Calculations on Pt on Si's site in 3C-SiC in F-43m (3C polytype, charge 0, spin 1, about Cs symmetry, nucleus: C with 4 Si at 1.88 to 1.89 Å, 4.76 Å from the atom with the most spin, mean of 4 alike, the lower in isotropic coupling's size of 2 such) with PBEsol on HSE06 geometries (remark: the ground state is unsure) yield an isotropic ¹³C hyperfine coupling a of 5.43 MHz, an axial ¹³C hyperfine coupling b (A∥ = a + 2b) of 0.62 MHz and a net spin on the atom (in its Voronoi cell) of 0.012 electrons.

With r2SCAN on r2SCAN+rVV10 geometries, we obtain for the adsorbed product of the step WF6 → WF5* + F* on clean Pd(111) (adsorbate coverage of 0.95 per nm²) (remark: the product may have lower forms) a work function with the adsorbate of 6.52 eV.

With r2SCAN, we obtain for one Tl atom dissolved in the fluorosilicate dielectric (SiOF) with 7% F (q = +1 e, Fermi level in mid-gap, arithmetic mean over the global-minimum sites of the cells) (remark: not checked against measurements; the glass is a bond-switching model) a solution energy (against bulk Tl) of -0.22 eV and a solution energy (against a free Tl atom) of -2.31 eV.

Calculations on Sr on Hf's site next to a vacancy of O in monoclinic HfO2 in P21/c (on the O site with 3 Hf neighbours at a mean 2.08 Å, net spin 0 μB at charge 0 and 1 μB at charge -1) with DD-r2SCAN + one-dimensional multiphonon theory with HSE06 coupling (remark: from an extrapolated curve; such values missed their lab check badly, and real capture can be far faster) yield a direct multiphonon capture cross-section at 300 K (electron capture at charge 0) of 6e-15 cm².

Calculations on an N DB with three Ga back bonds near the HfO2/(0001) GaN interface (1.1 Å into the GaN from interface 2, the N face, (000-1), of GaN against HfO2, total charge 0, reaction: N• + H2 → N-H + H) with RPBE (remark: one path at one site in one model; not checked against measurements) yield a reaction energy from separated reactants to separated products of 0.27 eV.

Calculations on the Mg_{Al}–V_{O} complex in rhombohedral perovskite LaAlO3 (most stable configuration of each charge state) with HSE06 (remark: rough, as the host's stress is far from linear; the supercell may bias an open shell's anisotropy; not checked against measurements) yield a transition level above the valence band top at a hydrostatic volume change of -1.5% (+1/0) of 3.645 eV, a transition level above the valence band top at a hydrostatic volume change of +1.5% (+1/0) of 3.649 eV, a transition level above the valence band top at +2% biaxial strain in the (001) plane (+1/0) of 3.561 eV, a transition level above the valence band top at -1% strain under uniaxial stress along [100] in the most favourable orientation (+1/0) of 3.559 eV and a transition level above the valence band top at +1% strain under uniaxial stress along [100] in the most favourable orientation (+1/0) of 3.591 eV.

With RPBE, we obtain for N diffusion along the Σ9 (221)[1-10] STGB in fcc Cu (remark: the same calculation in r2SCAN missed its lab check) a migration barrier of the interstitial N (along [1-10]) of 0.21 eV and a migration barrier of the interstitial N (along [11-4]) of 0.81 eV.

With r2SCAN, we obtain for H at the coincidence interface of Cu(111) with N-terminated WC-type TaN(0001) (one solute atom per 0.66 nm², matched at 4:3 surface cells, rotated by 30°, TaN strained by -0.6% and -0.6%) (remark: this method missed its lab check; an idealized interface, with no sites tried inside the TaN; the fracture surfaces are metastable) a Rice-Wang change in the work of separation per solute atom (negative if embrittling) (solute on the TaN fracture surface) of -1.09 eV and a change in the work of separation per area (solute on the TaN fracture surface) of -0.26 J/m².

With r2SCAN ΔSCF on r2SCAN+rVV10 geometries, we obtain for a surface Ti atom (bonded to 5 N, and to C of the adsorbate; 0.1 Å above the adsorbate-free surface's top heavy atom; one of 2 alike) beside the adsorbed product of the step InMe2* → InMe* + Me* (earlier: InMe3 dissociates at its bond to Me) on bare TiN(100) (coverage 0.86 per nm²) (remark: its lab check passed, but had no case like this; the program warned about the relaxation's electronic state; its calibration, in a metal, may not carry over; the product may have lower forms) a core-level Ti 2p3/2 binding energy (from the Fermi level, calibrated to one measured line) of 455.17 eV.

Calculations on the O_{N}–Si_{B} complex in hexagonal BN (at the measured lattice, charge -1, spin 1/2, about C1 symmetry, nucleus: B with 3 N at 1.52 to 1.53 Å, 2.16 Å from the atom with the most spin) with HSE06 (remark: this charge is never the stable one; in a test radical the isotropic part was over 25% off the all-electron value) yield a principal ¹¹B hyperfine value (smallest in size) of 54.2 MHz, a principal ¹¹B hyperfine value (middle in size) of 54.5 MHz, a principal ¹¹B hyperfine value (largest in size) of 80.8 MHz and a core-polarization part of the isotropic ¹¹B hyperfine coupling of -9.09 MHz.

With RPBE//r2SCAN+rVV10, we obtain for the reaction O-GaMe2* + iPrOH → O-GaMe(OiPr)* + CH4 (co-reactant's ligand exchange; following O-H* + GaMe3 → O-GaMe2* + CH4; the grafted Ga is bonded to one O and one OH of the surface) on α-cristobalite SiO2(101) with 4.9 single silanols per nm² (1.63 nm² cell) (remark: r2SCAN+rVV10 missed its lab check on barriers) an activation barrier (from the adsorbed state) of 1.15 eV, a transition-state energy (relative to the separated reactants) of 0.91 eV and a reverse barrier (from the adsorbed products) of 1.37 eV.

Calculations on a slab model of the monoclinic ZrO2 (-111) surface (P21/c, free-standing, 6 cation layers) (bare, 1 Hf substituting Zr per 44 Å² of cell area, dopants in the first cation layer at the surface) with one-shot HSE06 on r2SCAN+rVV10 orbitals and geometries (remark: the same calculation in r2SCAN+rVV10 missed its lab check) yield a segregation energy from the film's middle (negative if favorable) of 0.054 eV per Hf.